DD-RSH-CAM predicts that orthorhombic LiSb3O4Br2 in Amm2, orthorhombic has a calculated smallest direct gap of 3.948 eV.
HSEsol predicts that tetragonal CdAl2O4 in P-42m, tetragonal (using the CdGa2O4 cell parameters) has a calculated smallest direct gap of 3.722 eV.
HSE predicts that orthorhombic Ca2AsF in Pmmn, orthorhombic (using the Ca2PF cell parameters) has a calculated smallest direct gap of 1.711 eV.
PBE0 predicts that trigonal Cd3ZnS3Te in P3m1, trigonal (biaxially strained by +3% in the (0001) plane, cell otherwise fixed) has a calculated smallest direct gap of 1.306 eV.